Calculated properties

## RuPdSi2 (P21)
DFT (r2SCAN) results
formation energy: -0.55 eV per atom

## TlCa2VRe2O12 (C2/c)
DFT (r2SCAN) results
formation energy: -2.31 eV per atom

## weberite-type La3TaO7
hybrid DFT (HSE06) results
formation energy: -3.48 eV per atom

## BeSiN2 (P-4m2)
hybrid DFT (HSE06) results
least vertical distance from the electrons' band to the next, near its edge, in HSE06, up to 5 eV: 0.01 eV

## Hf3C2As2 (R-3m)
DFT (PBEsol) results
volume: 14.9 Å³ per atom

## ZnSc2Se4 (P6_3mc)
r²SCAN+rVV10 results
bulk modulus: 69 GPa

## Ca2AgSi2 (C2/m)
DFT (PBEsol) results
net magnetic moment: 0.00 μB per atom

## Mg2ScO2(BO3) (Pbam)
hybrid DFT (HSE06) results
calculated band gap: 6.61 eV